r2SCAN+rVV10 gives a 5-layer stack of BN in Ab Bc Ab Bc Ab stacking (sites labeled bottom to top, uppercase for anions and lowercase for cations) an out-of-plane distance between the interfacial atomic planes of layers 1 and 2 from the bottom of 3.276 Å, an out-of-plane distance between the interfacial atomic planes of layers 2 and 3 from the bottom of 3.261 Å, an out-of-plane distance between the interfacial atomic planes of layers 3 and 4 from the bottom of 3.261 Å and an out-of-plane distance between the interfacial atomic planes of layers 4 and 5 from the bottom of 3.276 Å.